DFT results

Formula & Space group & System & Functional & Result \\
\hline
GaRuSr$_{2}$ & R3m & at 3 GPa & DFT-r2SCAN & mean atomic volume 29.9 A^3/atom \\
ordered Ca$_{0.25}$Sr$_{0.75}$S & P4/mmm & - & DFT-PBEsol & Debye characteristic temperature from elastic data 357.9 K \\